Simulation summary

When B on the Ge site near the interface of GeO2 on Ge(001) (Ge side of interface 1, d = 3.6 Å) is calculated with HSE06 (remark: one site in one model; shallow levels aren't counted), the stable charge across the gap of Ge is -1 e.